Calculated properties

HfAu5 (C2/m), (100) surface, 17.6 Å film by r²SCAN → average nearest-neighbour interatomic distance 2.844 Å, slab thickness between the outermost nuclei 16.19 Å, minimum atomic pair distance r_min 2.797 Å
Mg2Cd2S3Te(11-20) (P3m1, No. 156), 8.4 Å film by r²SCAN → VBM depth below vacuum 5.8 eV
Sb5As3Se12 (Pm, No. 6) by LDA → computed band gap E_g 0.6 eV
Co4Cu (I4/m), (100) surface, 8.2 Å film by GGA-PBEsol → total magnetic moment per atom 1.4 Bohr magnetons per atom
Cd3Hg3S2Te4 (Pm, No. 6), neutral Cu in an interstitial position, 24-atom cell by r²SCAN → greatest distance moved by any host atom 0.480 Å
AgCu2 (P3112, No. 151) by EAM (force field) → Hill-averaged shear modulus G_H 37.68 GPa, Hill Young's modulus E_H 103.6 GPa, C11 191.9 GPa, C12 112.2 GPa, C13 99.81 GPa, C33 235.4 GPa
Pd4Au5, slab cut parallel to the (100) plane, about 8 Å thick ({110} on the underlying cubic axes), with Ag for the outermost Au by GGA-PBEsol → computed band gap E_g 0.0 eV
TaNbMo4P6 (P-6m2), neutral Mo-on-Nb antisite, 48-atom cell by r²SCAN → electronic DOS in a window of about ±0.4 eV centered on the Fermi energy 0.416 states/eV per atom
YAlGeO5 (Pbam), N substituting for O (next to 2 Ge), 1 in 20 by LDA (remark: doubtful: it includes the strain energy of another functional's geometry) → energy of substitution 5.4 eV
CaAg2In5 (Immm), Li substituting for Ag, 1 in 6 by HSE → energy of substitution -0.3 eV
B2 ScAg(110), 7.2 Å film by r²SCAN → work function φ 3.6 eV
RbK3Sn2I12 (P1, No. 1) by HSE06@PBE → computed band gap E_g 1.6 eV
La2ZnPtO6 (R-3, No. 148), neutral missing O atom, 30-atom cell, from the pure elements by HSE (remark: doubtful: it includes the strain energy of another functional's geometry) → ΔE_f 2.7 eV
Zn2OS(110) (I-42d, No. 122), 3.5 Å film by HSE → computed band gap E_g 4.0 eV [measured: ZnO0.5S0.5 (alloy): band gap 2.6 eV (films by pulsed laser deposition and ALD)]
PdNi3GeSi3 (R3), Zn substituting for Pd, 1 in 4 by r2SCAN+rVV10 → electronic DOS in a window of about ±0.4 eV centered on the Fermi energy 0.394 states/eV per atom
In2Ga2S5Se (C2, No. 5) by HSE → lattice constant a 11.17 Å, b-axis lattice constant 6.426 Å, c-axis length 6.900 Å, density ρ 4.892 g/cm³, average nearest-neighbour interatomic distance 2.478 Å, conventional-cell β 123.5 degrees